Computed values

At the r²SCAN+rVV10 level, a short-circuited W(110)/Hf0.5Zr0.5O2(001)/W(110) capacitor with a polar Pca2_1 film (8 cation planes thick, ordered alloy, bcc W strained to fit the film, abrupt single-domain model, polarization counted from cubic fluorite, with 1/2 O removed and 1/2 F added for each outermost cation at its top interface, polarized toward the top interface, planes counted from the interface that the polarization points away from) (remark: not checked against measurements) shows an out-of-plane polar offset Δz(cation–anion) at cation plane 2 of 0.29 Å, an out-of-plane polar offset Δz(cation–anion) at cation plane 3 of 0.30 Å, an out-of-plane polar offset Δz(cation–anion) at cation plane 4 of 0.30 Å, an out-of-plane polar offset Δz(cation–anion) at cation plane 5 of 0.31 Å, an out-of-plane polar offset Δz(cation–anion) at cation plane 6 of 0.31 Å and an out-of-plane polar offset Δz(cation–anion) at cation plane 7 of 0.31 Å.

According to rev-vdW-DF2, solid Ga3(NMe2)3H6 (P21/c molecular crystal with 4 formula units in the primitive unit cell) has a mass density of 1.621 g/cm³, a unit cell dimension along the unique axis of 8.685 Å and a wavenumber of the softest optical mode at Γ of 18 1/cm.

At the rev-vdW-DF2 level, CN adsorbed on the Al-terminated (110) surface of γ-TiAl shows a net atoms-in-molecules (AIM) charge of the adsorbate of -2.08 e, a work-function difference between the surface with and without the adsorbate, one adsorbate per 1.37 nm² of -0.08 eV and a highest adsorbate normal-mode frequency (harmonic approximation) of 1600 1/cm.

According to LAK on r²SCAN geometries, an O atom (bonded to 2 In and 1 Ga at 1.81 to 2.20 Å) in low-density non-crystalline InGaZnO4 (mass density 4.75 g/cm³) (defect-free quenched configuration #2) (remark: such values missed their lab check; a learned potential made the glass) has an oxygen-17 quadrupolar coupling C_Q of 3.99 MHz.

According to ωB97M-V//ωB97X-D3(BJ), the homogeneous gas-phase silylation step TiBr4 + SiHCl3 → Ti(SiCl3)Br3 + HBr (remark: not checked against measurements) has a ΔH‡ (298 K, singlet path, vs. separated reactants) of 203.6 kJ mol⁻¹.

According to a mean-field microkinetic model on optB88-vdW//rev-vdW-DF2 (worse than guessing on published processes), thermal ALD of RuAl on Al-terminated RuAl(100) from Ru(tmm)(CO)3, then AlH3(N(CH3)3) (doses: 10 Pa for 2 s then 100 Pa for 10 s, with 5 s purges, tmm: trimethylenemethane) (remark: this model missed its lab check; growth from the precursor alone may be false; the model has no sink for the precursor's carbon, so any that stays limits growth; some by-products' volatility is assumed; no growth of RuAl, with solid C favoured; that may be false, as this functional puts deposition too far uphill; not yet steady) has a net growth per cycle (GPC) of Al at 100 °C of 0.012 atoms/nm² and a net growth per cycle (GPC) of Ru at 100 °C of 0.00 atoms/nm².

According to PBEsol on r²SCAN geometries, zinc on a molybdenum site at a coherent twin boundary (CTB) on (112) in molybdenum [Im-3m, cubic] (remark: not checked against measurements) has a segregation energy at the site closest to the fault plane (negative = bound) of 0.023 eV and an E_seg at the most stable site near the fault, negative for binding of -0.170 eV.

At the ωB97M-V/C-PCM//B3LYP-D4 level, Si–H bond cleavage in Si(OH)2F-H by HF2⁻ in aqueous solution (microsolvated by 3 extra waters, 1 mol/L etchant, associative route) (remark: this method missed its lab check; the change with temperature is unreliable) shows a log10 of the Eyring rate constant per bond (s⁻¹) at 80 °C and 1 M etchant of 3.1.

According to DFT-r2SCAN, interstitial F in diamond cubic Si [Fd-3m] (charge +1, C2 symmetry, local vibrational mode: the only one, an asymmetric Si-F-Si stretch) has a harmonic frequency of 603 1/cm and a vibrational wavenumber in the harmonic approximation using a cell with 64 sites and a single k point of 622 1/cm.

According to DFT-HSE06, an O atom (bonded to 3 Si at 1.76 to 1.88 Å; 2.6 Å from the defect's centre; 1.6 Å into the Si from the interface) at interstitial H (charge +1; 0.5 Å into the amorphous SiO2 from the interface) in a stack of model structure 3 for the SiO2-on-Si(001) system (remark: one small model of the interface; includes a wider rearrangement of the stack) has a net charge on O from ground-state IAO population analysis of -0.79 e.

According to PBEsol on HSE06 geometries, a N–Al defect pair (N(O)–Al(Hf)) in monoclinic hafnium dioxide (charge +3, spin 1/2, on the O site with 3 Hf at a mean 2.08 Å, about C1 symmetry, nucleus: Hf with 6 O at 2.00 to 2.24 Å and 1 N at 2.84 Å, 2.84 Å from the atom with the most spin) has a Voronoi spin population of the atom of 0.019 electrons.

According to r²SCAN on PBEsol geometries, randomly located silicon vacancy defects (V_Si) in nickel disilicide [Fm-3m, cubic] (c = 5.8/100 per lattice site, or 9% relative to Si sites only) has an approx. Ni share of PDOS(EF) of 68 % and an approx. Si share of PDOS(EF) of 32 %.